DFT results

crystal  case  theory  remark  result
amorphous HfO2 with 6.7 OH per nm², then modified (OH replaced by Cl: 0.8 per nm²)  recoil ejection of HfCl from the surface, kick along the outward normal to the group HfCl as a whole, which has 6 Hf-O bonds to the surface and whose Hf lies 2.19 Å below the highest atom, 1.19 nm² cell at 0 K, one trajectory after a recoil of 14.72 eV, the departing fragment being the kicked atoms with any ligands that hung on them, less any that have broken away  r²SCAN molecular dynamics  may be off, as the trajectory didn't conserve energy well; a learned potential made the glass  force pulling the departing fragment back (at 14.8 fs) 5.88 eV/Å; force pulling the departing fragment back (at 29.8 fs) 5.46 eV/Å; force pulling the departing fragment back (at 47.8 fs) 3.64 eV/Å; force pulling the departing fragment back (at 68.8 fs) -0.04 eV/Å; force pulling the departing fragment back (at 88.3 fs) 6.88 eV/Å; force pulling the departing fragment back (at 116.8 fs) 0.30 eV/Å
non-crystalline Al2O3 with OH, rearranged, then with 5.4 fluorine per nm² replacing OH  recoil ejection of AlF from the surface, AlF given 12.31 eV along the outward surface normal as one unit, bound by 2 Al-O and 2 Al-F bonds, Al 1.39 Å beneath the top atom, 1.11 nm² cell, T = 0 K, one MD run, leaving fragment counted as the kicked atoms and any ligands that stayed on them, without those that detached  r²SCAN molecular dynamics  a learned potential made the glass  force pulling the departing fragment back (at 103.99 fs) -0.19 eV/Å; force pulling the departing fragment back (at 139.99 fs) -1.61 eV/Å